Simulation summary

ordered In0.75Ga0.25N [Pm], +0.75% biaxial strain parallel to (001) | GFN1-xTB (tight binding) | ΔE vs. the undeformed cell: 0.798 meV/atom | avg. in-plane stress (+ = tension): 1.043 GPa
S2Zr [P-3m1], ε_biax = -2.25% in the (0001) plane, all other strains zero | PET-OMat-S+D3(BJ) (machine-learned potential) | ΔE vs. the undeformed cell: 10.88 meV/atom | avg. in-plane stress (+ = tension): -3.825 GPa
ordered W0.25Mo0.75S1.5Se0.5 [P3m1], +4.5% biaxial strain parallel to (0001) | GFN1-xTB (tight binding) | ΔE vs. the undeformed cell: 40.03 meV/atom | avg. in-plane stress (+ = tension): 7.360 GPa
Ge2SbScTe5 [P3m1], +2.4% biaxial strain parallel to (0001) | LDA | ΔE vs. the undeformed cell: 8.874 meV/atom | avg. in-plane stress (+ = tension): 2.068 GPa
Hf2PtS8Sn [P2/m], -2.4% uniaxial deformation along [100], cell otherwise fixed | PET-OMAD-S+D3(BJ) (machine-learned potential) | ΔE vs. the undeformed cell: 5.400 meV/atom | stress along the uniaxial loading direction (positive for tension): -3.697 GPa
tetragonal Mo2N, ε_biax = +3.6% in the (001) plane, all other strains zero | PET-OMAD-S (machine-learned potential) | ΔE vs. the undeformed cell: 58.12 meV/atom | avg. in-plane stress (+ = tension): 20.12 GPa
ordered Sn0.25Ge0.75 [P3m1], +2.4% axial strain in the [0001] direction | PBEsol | ΔE vs. the undeformed cell: 5.190 meV/atom | stress along the uniaxial loading direction (positive for tension): 2.707 GPa
Hg2MgTe3 [I-4m2], -2.4% uniaxial deformation along [110], cell otherwise fixed | PBEsol | ΔE vs. the undeformed cell: 3.226 meV/atom | stress along the uniaxial loading direction (positive for tension): -1.262 GPa